Crystal & System & Theory & Remark & Result \\
\hline
fluorinated monoclinic HfO2(001), with 7.6 bridging F per nm² & surface Hf atom (bonded to 5 O and 2 F, and to N of the adsorbate; 1.3 Å below the adsorbate-free surface's top heavy atom) beside intact adsorbed N2H4, coverage 0.95 per nm² & r²SCAN on r²SCAN+rVV10 geometries & one of several forms of this termination; the surface is metastable, as it has a lower form & Bader charge of Hf (ground state) 2.68 e; Bader charge of Hf (with the core hole, counting its charge) 2.83 e \\
clean Al(111) & reaction CCTBA → CO* + C11H10Co2O5* (dissociative adsorption), 1.10 nm² supercell & r²SCAN+rVV10 & - & zero-point correction to the transition-state energy (relative to the separated reactants) -0.07 eV; zero-point correction to the reaction energy (from the separated reactants to the product) -0.06 eV \\
the reaction SiHCl3* → SiHCl2* + Cl* on Ni-terminated δ-Ni2Si(100) (axes b < a < c) precovered with 13.4 Si per nm² & 1.05 nm² cell & RPBE//rev-vdW-DF2 & the reactant is unbound in this method, so this means little & activation barrier from the adsorbed reactant 0.65 eV \\
perovskite (SrZrO$_3$)_8 cell with Mg occupying 1 and Nb occupying 2 of the Zr positions & lowest-energy configuration found, relaxed to zero stress, space group P$\bar{1}$ & r²SCAN+rVV10 & not checked against measurements & mean bond length of Zr 2.090 Å; shortest bond of Zr 2.059 Å; effective coordination number of Zr 6; largest displacement of Zr from its ideal site 0.00 Å; largest displacement of O from its ideal site 0.52 Å \\